Task: estimate the LDA result for a bilayer of MoSiGeN4 (N-Si-N-Mo-N-Ge-N from the bottom) on MoSi2N4 sliding from AbBcBbA BaAcAaB to AbBcBbA CbBaBbC stacking (stacking written from the bottom layer up, anion sites capitalized, lattice mismatch fully accommodated by strain) (remark: not checked against measurements).
Answer: peak interlayer shear stress (out of AbBcBbA BaAcAaB stacking) 1258 MPa

Q: What does r²SCAN+rVV10 give for the band of the symmetric C-H stretch of CH3 bonded to Si (2 modes per cell) at the reacting site after the step O-H* + SiMe3(NEt2) → O-SiMe2(NEt2)* + CH4 on a-SiO2 terminated by OH at an areal density of 4.1 nm⁻² (1.5 nm² surface cell) (remark: such values missed their lab check in r2SCAN+rVV10; one small patch, and a learned potential made the glass; the product may have lower forms)?
A: The harmonic wavenumber (intensity-weighted mean) is 3019 cm-1, the anharmonic wavenumber (Morse estimate) is 2892 cm-1 and the harmonic wavenumber with D in place of H is 2170 cm-1.

Task: estimate the r²SCAN result for the complex formed by a substitutional S impurity at the N site and the Al vacancy in AlN (net spin moment: 3 μB for charge +1, 2 μB for charge 0) (remark: the spin is unsure; such energies were too low in their lab check).
Answer: vertical emission energy if radiative (electron capture at charge +1) 3.31 eV, vertical photoionization energy (electron release from charge 0) 4.51 eV, vertical emission energy if radiative (hole capture at charge 0) 0.39 eV and vertical photoionization energy (hole release from charge +1) 1.60 eV

Task: estimate the optB88-vdW//rev-vdW-DF2 result for SiClN(CH3)2* dissociation to SiN(CH3)2* + Cl* on the CoSi2(110) surface exposing both Co and Si (remark: not checked against measurements).
Answer: reaction energy (each species adsorbed separately) -0.20 eV